First-principles data

## C2H6F3NOSi (P2_1/c)
HSE06 hybrid DFT results
calculated Eg (direct): 7.58 eV
calculated E_gap with SO coupling: 7.55 eV

## MnZnP2O7 (P-1)
r²SCAN+U shifted to the HSE06 gap results
refractive index n (λ → ∞): 1.68
electronic contribution to the dielectric constant: 2.83
refractive index at 589 nm: 1.70
optical anisotropy Δn in the long-wavelength limit: 0.028
refractive-index anisotropy at 589 nm: 0.029
reciprocal dispersive power: 67

## Np3PbRb4O12 (Im-3m)
HSE06 hybrid DFT results
calculated band-gap energy: 3.09 eV

## TaTiBi3O9 (P2_1)
HSE06 hybrid DFT results
calculated Eg (direct): 4.29 eV
calculated E_gap with SO coupling: 3.60 eV
calculated minimum vertical band gap in the presence of SOC: 3.80 eV

## Cs3GaS3 (C2/m)
r²SCAN+rVV10 results
ρ_calc: 3.92 g cm⁻³

## NiNdP (P6_3/mmc)
r2SCAN meta-GGA results
CIE 1976 lightness: 66
colour parameter a*: 2
b*: 7
chroma C*: 7

## ordered YAgTe1.5Se0.5 (Cm)
r²SCAN+rVV10 results
tellurium 5p band centre (filled states only, valence band top at zero): -2.68 eV
4p-projected electron count per Se site in the occupied bands: 4.8
selenium 4p band centre (filled states only, valence band top at zero): -3.14 eV

## RhMg16La2 (R3m)
r2SCAN meta-GGA results
enthalpy of formation: -0.10 eV atom⁻¹

## CdNa3Cs3Cl8 (R-3m)
r²SCAN+rVV10 results
volume per atom: 30.7 Å3/atom

## SnSrBa (P-62m)
r2SCAN meta-GGA results
volume per atom: 41.6 Å3/atom

## InMgSr3 (Cmcm)
r2SCAN meta-GGA results
⟨V_Bader⟩(Sr): 28.0 Å3
⟨V_Bader⟩(Mg): 49.3 Å3
⟨V_Bader⟩(In): 60.7 Å3

## YNi2B (P6222)
r2SCAN meta-GGA results
Y 4d partial density of states at the Fermi level per eV per Y atom: 0.37
Ni 3d partial density of states at the Fermi level per eV per Ni atom: 0.21
B 2p partial density of states at the Fermi level per eV per B atom: 0.18

## Ga2MnTa6 (P-62m)
r2SCAN meta-GGA results
remark: metallic, and in good metals electrons carry most of the heat
ratio of bulk modulus to shear modulus: 2.33
speed of sound (longitudinal): 4.78 km/s
S-wave velocity VS: 2.50 km/s
average acoustic velocity: 2.80 km/s
Debye temperature: 327 K
minimum lattice thermal conductivity: 0.84 W/m·K

## CoSrO3 (C2/c)
r²SCAN+U results
first-neighbor distance r(Co–O): 1.83 angstrom
first-neighbor distance r(Sr–O): 2.58 angstrom

## Ag8Cu (Immm)
r2SCAN meta-GGA results
enthalpy of formation: 0.04 eV atom⁻¹

## ScMgZn2 (P63/mmc)
r2SCAN meta-GGA results
shortest Zn–Zn distance: 2.49 angstrom
first-neighbor distance r(Mg–Zn): 2.74 angstrom
first-neighbor distance r(Sc–Zn): 2.79 angstrom